Calculated properties

| Formula | Symmetry | Method | Average Bader charge of Sr [e] | Average Bader charge of Mg [e] | Average Bader charge of Ga [e] |
|---|---|---|---|---|---|
| SrMgGa | P4/nmm | r²SCAN | 1.28 | 1.32 | -2.59 |